Calculated properties

crystal & space group & case & theory & result \\
\hline
Cu$_{3}$Ni$_{4}$Co$_{3}$ & P3m1 & -2% isotropic strain within the (0001) plane & r²SCAN & DOS within ~0.2 eV of E$_{F}$ 0.716 states/eV per atom; DOS spin polarization near E$_{F}$ -58.30 %; maximum site-projected spin moment 2.009 Bohr magnetons; E$_{strain}$ 13.27 meV per atom; mean in-plane stress σ$_{∥}$ (positive = tensile) -10.34 GPa \\
Ga$_{2}$ZnSiO$_{6}$ & P4/mmm & - & r²SCAN & DOS within ~0.2 eV of E$_{F}$ 0.232 states/eV per atom \\
Pb2Ti2P3Cl3 & P-6m2 & - & GGA-PBE & DOS within ~0.2 eV of E$_{F}$ 0.389 states/eV per atom \\
TiSi (titanium monosilicide) & Cmmm & - & optB86b-vdW & DOS within ~0.2 eV of E$_{F}$ 0.563 states/eV per atom; mean Fermi speed 4.299 10⁵ m/s \\
ordered Sn$_{0.375}$Si$_{0.125}$Ge$_{0.5}$ & R3 & +2% isotropic strain within the (0001) plane & GGA-PBEsol & DOS within ~0.2 eV of E$_{F}$ 0.354 states/eV per atom; E$_{strain}$ 4.358 meV per atom; mean in-plane stress σ$_{∥}$ (positive = tensile) 1.314 GPa \\
Fe$_{2}$LaPbO$_{6}$ & R32 & - & AM05 & DOS within ~0.2 eV of E$_{F}$ 0.361 states/eV per atom; DOS spin polarization near E$_{F}$ -51.66 %; maximum site-projected spin moment 2.686 Bohr magnetons \\
CrLaGe$_{2}$ & Cmcm & - & GGA-PBEsol & DOS within ~0.2 eV of E$_{F}$ 0.632 states/eV per atom; DOS spin polarization near E$_{F}$ -13.79 %; maximum site-projected spin moment 2.725 Bohr magnetons \\
NbSiC$_{2}$ & P6$_{3}$mc & - & PW91 & DOS within ~0.2 eV of E$_{F}$ 0.442 states/eV per atom \\
1T-platinum(IV) selenide & - & +2.4% biaxial strain parallel to (0001), zero out-of-plane strain & r²SCAN & DOS within ~0.2 eV of E$_{F}$ 0.208 states/eV per atom \\
NiAl (nickel monoaluminide) & P$\bar{6}$m2 & constrained to the AgAl lattice & r²SCAN & DOS within ~0.2 eV of E$_{F}$ 0.623 states/eV per atom; mean Fermi speed 4.419 10⁵ m/s; maximum site-projected spin moment 0.000 Bohr magnetons \\
ordered W$_{0.125}$Mo$_{0.875}$ & P2/m & applied [001]–[010] shear of +3.6% & RPBE & DOS within ~0.2 eV of E$_{F}$ 0.626 states/eV per atom \\
Ta2CP & P63/mmc & - & GGA-PBEsol & DOS within ~0.2 eV of E$_{F}$ 0.293 states/eV per atom; Hill shear modulus 161.6 GPa; E$_{VRH}$ 400.6 GPa; elastic constant C$_{11}$ 416.2 GPa; elastic constant C$_{12}$ 129.2 GPa; elastic constant C$_{13}$ 194.8 GPa \\
CuAl$_{2}$ & P$\bar{3}$m1 & - & LDA & DOS within ~0.2 eV of E$_{F}$ 0.244 states/eV per atom; mean Fermi speed 10.18 10⁵ m/s \\
WPCl & P$\bar{6}$m2 & under 1 GPa & PBE+D3(BJ) & DOS within ~0.2 eV of E$_{F}$ 0.635 states/eV per atom \\
SnSb (tin antimonide) & P$\bar{6}$m2 & - & rSCAN & DOS within ~0.2 eV of E$_{F}$ 0.501 states/eV per atom \\
ZnCu$_{6}$Ge & P$\bar{6}$m2 & +2% [0001] uniaxial strain & GGA-PBE & DOS within ~0.2 eV of E$_{F}$ 0.300 states/eV per atom \\